ordered Hf0.5Zr0.5AuGe2 (P4mm, no. 99), V_Hf (q = 0), 32-atom cell, chemical potentials of the pure elements by PET-MAD-S 1.6 (machine-learned potential) → formation energy 2.76 eV
Ba3CaMg (Cmcm, no. 63), Ba_Ca (q = 0), 30-atom cell, chemical potentials of the pure elements by r²SCAN → formation energy 0.08 eV
Ba4MgAg2 (P63/mmc, no. 194), V_Ba (q = 0) (6-fold site), 42-atom cell, chemical potentials of the pure elements by r²SCAN → formation energy 0.58 eV
BaPd2Ge (P63/mmc), neutral Pd-on-Ge antisite, 32-atom cell, from the pure elements by PET-OMat-S (machine-learned potential) → formation energy 0.75 eV
Sc4AuAg2In (R-3m, no. 166), V_Au (q = 0), 32-atom cell, chemical potentials of the pure elements by mBEEF (remark: doubtful: it includes the strain energy of another functional's geometry) → formation energy 3.00 eV
Pt2Ni2Cu2Al9 (P3m1), neutral Pt vacancy (site 1 of 2), 45-atom cell, from the pure elements by r²SCAN → formation energy 3.36 eV
ordered W0.2Mo0.8N (P-6m2, no. 187), V_N (q = 0) (site 2 of 3), 40-atom cell, chemical potentials of the pure elements by GGA-PBEsol → formation energy 0.49 eV
Pd5Au (C2/m, no. 12), C_i (q = 0), 36-atom host supercell, Au-rich regime by rev-vdW-DF2 (remark: doubtful: it includes the strain energy of another functional's geometry) → formation energy 1.18 eV
ordered Mg0.25Zn0.75S (P3m1, no. 156), V_S (q = 0) (site 8 of 8), 48-atom cell, chemical potentials of the pure elements by r²SCAN (remark: doubtful: it includes the strain energy of another functional's geometry) → formation energy 4.03 eV
Mg14CuAl (P-6m2), neutral Al-on-Mg antisite (next to 2 Cu and 10 Mg), 48-atom cell, from the pure elements by DFT-LDA (remark: doubtful: it includes the strain energy of another functional's geometry) → formation energy -0.05 eV
Pt5Cu (Cmmm, no. 65), V_Pt (q = 0) (site 1 of 3), 36-atom host supercell, Pt-rich regime by GGA-PBEsol → formation energy 1.54 eV
Ti4GeC2Bi (P-6m2, no. 187), Ti_Bi (q = 0), 32-atom cell, chemical potentials of the pure elements by vdW-DF3-opt2 (remark: doubtful) → formation energy -0.29 eV